DFT results

free-standing (011) slab of polar orthorhombic (Pca21) HfO2 with 8 cation layers, polar axis c, at +1.5% biaxial strain, with 1 × (OH⁻ added on the positive face and H⁺ added on the negative face) per 38 Å² cell by r²SCAN+rVV10 (remark: not checked against measurements) => mid-film polar off-centering as a proportion of bulk, measured along the bulk off-centering direction 108 %, abs. IP polar displacement, cations vs. anions, film center 0.212 Å, polar displacement of cations relative to anions at the film center, toward the positive surface 0.211 Å
free-standing (011) slab of polar orthorhombic (Pca21) Hf0.5Zr0.5O2 with 4 cation layers, polar axis c, Hf and Zr in alternate planes, with 3 H2O taken up on each face and 1 × (H⁺ taken off on the positive face and H⁺ added on the negative face) per 37 Å² cell by r²SCAN+rVV10 (remark: not checked against measurements) => mid-film polar off-centering as a proportion of bulk, measured along the bulk off-centering direction 104 %, abs. IP polar displacement, cations vs. anions, film center 0.222 Å, polar displacement of cations relative to anions at the film center, toward the positive surface 0.207 Å
free-standing (110) slab of polar orthorhombic (Pca21) ZrO2 with 8 cation layers, polar axis c, bare by r²SCAN+rVV10 (remark: not checked against measurements) => mid-film polar off-centering as a proportion of bulk, measured along the bulk off-centering direction 96 %, abs. IP polar displacement, cations vs. anions, film center 0.278 Å, magnitude of the out-of-plane cation–anion polar displacement at the film center 0.000 Å